Computed values

| crystal | case | theory | shortest N-Ga bond length between adsorbate and surface [Å] | largest change in nitrogen-hydrogen bond length on adsorption [Å] |
|---|---|---|---|---|
| NH2 on the bare GaP(110) surface | coverage 0.80 per nm², intact | r2SCAN+rVV10 | 1.84 | -0.016 |